Calculated properties

Ca3Cu2O4Br2 (space group I4/mmm) | r2SCAN+D3(BJ)-ATM | electronic density of states near the Fermi level (within about 0.4 eV): 0.141 states/eV per atom
Sr3Al2SnGe (space group Imm2), (100) surface, 8.7 Å film | DFT-HSE06 | calculated VBM–CBM gap: 0.00 eV
TaW3Se6Te2 (space group P-6m2), Nb substituting for W (next to 3 Se and 3 Te), 1 in 9 | rev-vdW-DF2 (remark: doubtful: it includes the strain energy of another functional's geometry) | substitutional energy: -0.94 eV
NiCuSn2 (space group P-3m1), (11-20) slab, 8.0 Å film | DFT-r2SCAN | mean nearest-neighbour distance: 2.547 Å | geometric slab thickness excluding atomic radii: 6.022 Å | shortest interatomic distance: 2.529 Å
inverse perovskite Ce3AlC, substitutional tin impurity at the aluminum site, 1 in 8 | DFT-r2SCAN | electronic density of states near the Fermi level (within about 0.4 eV): 1.357 states/eV per atom | spin polarization around the Fermi energy: 56.22 % | total magnetic moment per cell: 20.45 Bohr magnetons | maximum site-projected spin moment: 0.707 Bohr magnetons
TaMo3Ge4Si4 (space group Pm), Al substituting for Si (next to 3 Ge, 3 Mo, 2 Si and 2 Ta), 1 in 8 | r2SCAN+rVV10 | substitutional energy: 0.66 eV
MnCuIn2 (space group P4/mmm) | DFT-PBEsol | electronic density of states near the Fermi level (within about 0.4 eV): 0.443 states/eV per atom | spin polarization around the Fermi energy: -30.31 % | G_VRH: 37.28 GPa | E_Hill: 99.10 GPa | elastic constant C11: 150.5 GPa | elastic constant C12: 58.95 GPa
Sn2Ge3S2Se3 (space group Cm), Li substituting for Ge (site 1 of 3), 1 in 9 | DFT-HSE06 | calculated largest energy gap near the Fermi level: 0.215 eV | calculated HOMO-LUMO gap: 0.000 eV
Ba6CaMg (space group I4/mmm), (100) slab, 9.5 Å film | DFT-PBEsol | electronic density of states near the Fermi level (within about 0.2 eV): 1.700 states/eV per atom
ordered Zr0.5Ti0.5V2Ge2 (space group P4/m) | DFT (LDA) | calculated VBM–CBM gap: 0.00 eV
InCu3O2 (space group Ibam), neutral copper-on-indium antisite defect, 36-atom cell, from the pure elements | MS-PBEl (remark: doubtful: it includes the strain energy of another functional's geometry) | energy of formation: 0.33 eV
phi-AgIn2 (space group I4/mcm) | EV93 (remark: doubtful) | electronic density of states near the Fermi level (within about 0.4 eV): 0.362 states/eV per atom
Mg6STe4Se (space group C2) | DFT-PBEsol | cell volume per atom: 23.4 Å³/atom
Sb3Te2S (space group P-3m1), neutral boron interstitial, 48-atom cell, from the pure elements | optB86b-vdW (remark: doubtful: it includes the strain energy of another functional's geometry) | energy of formation: 2.53 eV
Ba2TiNbO6 (space group Fm-3m), substitutional cadmium impurity at the titanium site, 1 in 4 | DFT-HSE06 | electronic density of states near the Fermi level (within about 0.4 eV): 0.093 states/eV per atom
TcCl3 (technetium(III) chloride) (space group C2/m), neutral chlorine-on-technetium antisite defect, 32-atom cell | r2SCAN+rVV10 | average outward movement of the atoms coordinating the defect site: 0.331 Å | max. displacement of host atoms: 0.687 Å